Simulation summary

| compound | symmetry | method | density of states within about 0.2 eV of the Fermi level [states/eV per atom] | mean Fermi velocity [10⁵ m/s] |
|---|---|---|---|---|
| GaNaSeTe | P4mm, #99 | SCAN | 0.321 | 8.042 |